r2SCAN+rVV10 run on atomic Cl adsorbed on α-cristobalite SiO2(101) with 4.9 OCH3 per nm², 0.61/nm² coverage (remark: at best metastable, as a reacted form is lower in r2SCAN+rVV10) finished: shortest bond from adsorbate Cl to surface H = 1.56 Å, shortest hydrogen bond (Cl-H···O, from the adsorbate's H to the acceptor) = 2.17 Å